Simulation summary

AlAg₅Sc₂ (space group R3̄m), -3% [112̄0] uniaxial strain, lateral dimensions fixed by DFT (PBE) -> density of states within about 0.2 eV of the Fermi level 0.592 states/eV per atom, energy relative to the unstrained cell 8.140 meV/atom, uniaxial stress, positive in tension -4.871 GPa
Ni₆FeMn (space group P4/mmm) by PW91 -> density of states within about 0.2 eV of the Fermi level 0.794 states/eV per atom, spin polarisation near the Fermi level -34.96 %, largest spin moment on one atom 3.297 μB
rock-salt TiN, (110) in-plane biaxial strain of +1% by RPBE -> density of states within about 0.2 eV of the Fermi level 0.451 states/eV per atom, mean Fermi velocity 6.657 10⁵ m/s, energy relative to the unstrained cell 3.059 meV/atom, mean in-plane stress, positive in tension 5.251 GPa
rhombohedral Sb by r2SCAN meta-GGA (remark: doubtful) -> density of states within about 0.2 eV of the Fermi level 0.053 states/eV per atom, energy relative to the Pm-3m structure -78.09 meV/atom
Ge₃C (space group P4̄m2), -2% axial strain in the [100] direction by PW91 -> density of states within about 0.2 eV of the Fermi level 0.139 states/eV per atom
Pb₃Ge₅ (space group Cm), constrained to the Sn₃Ge₅ lattice by BLYP -> density of states within about 0.2 eV of the Fermi level 0.505 states/eV per atom
PbTiSe₂Te₂, 2D sheet, constrained to the TiSnSe₂Te₂ lattice by DFT (PBEsol) -> density of states within about 0.2 eV of the Fermi level 0.515 states/eV per atom
MoTiN₂ (space group P6̄m2), -3% equibiaxial strain in (101̄0), other strain components zero by r2SCAN meta-GGA -> density of states within about 0.2 eV of the Fermi level 0.324 states/eV per atom, mean Fermi velocity 2.380 10⁵ m/s
CoPtSi2 (space group Pmc21) by DFT (PBEsol) -> density of states within about 0.2 eV of the Fermi level 0.226 states/eV per atom
CrHf₃N₄ (space group Pm3̄m) by DFT (PBEsol) -> density of states within about 0.2 eV of the Fermi level 0.328 states/eV per atom, spin polarisation near the Fermi level 6.92 %, largest spin moment on one atom 2.726 μB
MoHfN₂ (space group P6̄m2), (101̄0) in-plane biaxial strain of +0.8% by DFT (PBE) -> density of states within about 0.2 eV of the Fermi level 0.279 states/eV per atom, mean Fermi velocity 2.346 10⁵ m/s
VAlS₄ (space group P6̄m2), constrained to the CrVS₄ lattice by PBE+D3(BJ) -> density of states within about 0.2 eV of the Fermi level 0.554 states/eV per atom, spin polarisation near the Fermi level -6.51 %, largest spin moment on one atom 0.529 μB